DFT results

With transition-state theory on HSE06-D3(BJ)//r²SCAN+rVV10, we obtain for the reaction OH* + CF3COOH → O2CCF3* + H2O on model SiOCH: methylated a-SiO2, 2.8 Si-CH3 nm⁻², 1.4 OH nm⁻² (1.45 nm² slab cell, gas phase at 10 Pa) (remark: r2SCAN+rVV10 missed its lab check on sticking probabilities; one patch of a glass that a learned potential made; the slab may have a lower form) a log10 of the net rate per site in s⁻¹ at 150 °C, for this reaction in the absence of competing ones of -5.7, a log10 of the net rate per site in s⁻¹ at 250 °C, for this reaction in the absence of competing ones of -4.8, a log10 of the net rate per site in s⁻¹ at 350 °C, for this reaction in the absence of competing ones of -4.2 and a log10 of the net rate per site in s⁻¹ at 450 °C, for this reaction in the absence of competing ones of -3.8.